* SnGe$_9$ (R3m), Sn-site In (InSn), sublattice concentration 1/4: vdW-DF-cx (remark: doubtful: it includes the strain energy of another functional's geometry) energy of substitution 0.23 eV
* Au2Na (Fd-3m), As substituting for Na, 1 in 8: GGA-PBE (remark: doubtful) energy of substitution 1.93 eV
* InGa$_2$N$_3$ (P6$_3$mc), In-site Zn (ZnIn), sublattice concentration 1/6: GGA-PBE (remark: doubtful: it includes the strain energy of another functional's geometry) energy of substitution 0.62 eV
* t-tellurium, Br substitutional (BrTe), sublattice concentration 1/27: GGA-PBE (remark: doubtful: it includes the strain energy of another functional's geometry) energy of substitution -0.05 eV
* Al$_4$N$_3$P (Pm), N-site C (CN) (site 1 of 3), 1 in every 12, with +1.5% equibiaxial strain parallel to (001) in the ordered crystal's frame: MACE-MPA-0 (machine-learned potential) energy of substitution 2.80 eV
* carborundum (P3m1), C-site B (BC) (site 4 of 5), sublattice concentration 1/20: revPBE (remark: doubtful: it includes the strain energy of another functional's geometry) energy of substitution 1.99 eV
* InGaSSe, S-site As (AsS) in a sheet, sublattice concentration 1/9: GGA-PBEsol (remark: doubtful) energy of substitution 1.67 eV
* zinc-blende cadmium(II) selenide, Cd-site Ag (AgCd), sublattice concentration 1/16: RPBE (remark: doubtful: it includes the strain energy of another functional's geometry) energy of substitution 1.73 eV
* zinc-blende germanium carbide (F-43m), Ge-site Al (AlGe), sublattice concentration 1/16: GGA-PBEsol energy of substitution 0.24 eV
* Ti$_3$Ta$_3$Al$_2$C$_4$ (P3m1), Ti-site Hf (HfTi) (site 3 of 3), sublattice concentration 1/12: MACE-MPA-0 (machine-learned potential) energy of substitution 0.11 eV
* HfZrC$_2$ (R-3m), C-site P (PC), sublattice concentration 1/14: PET-OMat-S (machine-learned potential) energy of substitution 0.16 eV
* Ba2ZrTaO6 (Fm-3m), Hf substituting for Zr, 1 in 4: PET-MAD-S 1.6 (machine-learned potential) energy of substitution -0.25 eV
* Ga$_2$Al$_2$NP$_3$ (C2), N-site Si (SiN), sublattice concentration 1/4: MACE-MPA-0+D3(BJ) (machine-learned potential) energy of substitution 2.75 eV
* γ-trigermanium tetranitride (Fd-3m), N-site C (CN), sublattice concentration 1/16: MACE-MPA-0+D3(BJ) (machine-learned potential) energy of substitution 2.48 eV
* SnSi$_5$Ge$_6$ (P3m1), Si-site B (BSi) (site 3 of 5), sublattice concentration 1/15: PET-OMat-S (machine-learned potential) energy of substitution 0.74 eV
* SnGe (Imm2), Ge-site P (PGe) (site 3 of 5), sublattice concentration 1/15: r2SCAN+rVV10 (remark: doubtful: it includes the strain energy of another functional's geometry) energy of substitution 0.40 eV
* HfZrTiN3 (P3m1), B substituting for N (next to 3 Hf and 3 Zr), 1 in 12: GGA-PBE energy of substitution 2.36 eV
* LaCu$_2$Si$_2$ (I4/mmm), Cu-site Pt (PtCu), sublattice concentration 1/10: GGA-PBE energy of substitution -1.21 eV
* 6H-zinc monosulfide, Zn-site Li (LiZn) (site 2 of 3), sublattice concentration 1/18: PBE+D3(BJ) (remark: doubtful: it includes the strain energy of another functional's geometry) energy of substitution 0.42 eV
* Ir4SiGe3 (R3), Al substituting for Si, 1 in 4: GGA-PBEsol energy of substitution -0.48 eV
* LiSc$_2$Pt (Fm-3m), Sc-site Y (YSc), sublattice concentration 1/16: GGA-PBEsol energy of substitution 0.29 eV
* HfNbCN (P3m1), N-site H (HN), sublattice concentration 1/9: SevenNet-l3i5 (machine-learned potential) energy of substitution 2.22 eV
* BaCaNb$_2$O$_6$ (P4mm), Ca-site Na (NaCa), sublattice concentration 1/4: PET-MAD-S 1.6 (machine-learned potential) energy of substitution 0.95 eV
* gamma′-NbCo$_3$, Nb-site Ta (TaNb), sublattice concentration 1/8: GGA-PBEsol energy of substitution -0.24 eV